Computed values

compound, space group, system, theory, remark, surface energy [J m⁻²]
Sb₄As₃Te, Pm, (110) surface, r2SCAN+rVV10, -, 0.39
FeCo₃Ga₂, P4/mmm, (103) surface, DFT-r2SCAN, -, 2.00
MgIrIn, Pmmm, (010) surface, DFT-r2SCAN, -, 1.13
YWN2, Pnma, (011) surface, DFT-r2SCAN, -, 2.03
Ba₂NiRh, R3m, (0001) surface, DFT-r2SCAN, -, 0.22
La₃Pd₄, R-3, (4-3-11) surface, r2SCAN+rVV10, -, 1.16
Mg₈Ga₁₆Si₇CAs₃₂, I-42m, (110) surface, DFT-r2SCAN, may be polar, 0.70
orthorhombic LiInSe₂, -, (120) surface, r2SCAN+rVV10, -, 0.53
ZrIr7N16, P1, (010) surface, DFT-r2SCAN, -, 1.37
Zr₃CBi, Cmcm, (150) surface, DFT-r2SCAN, -, 1.43
2H-AgAlO₂, -, (20-21) surface, r2SCAN+U+rVV10, may be polar, 1.51
ZrMoO4, I41/amd, (101) surface, DFT-r2SCAN, perhaps lowered by a distortion, 1.24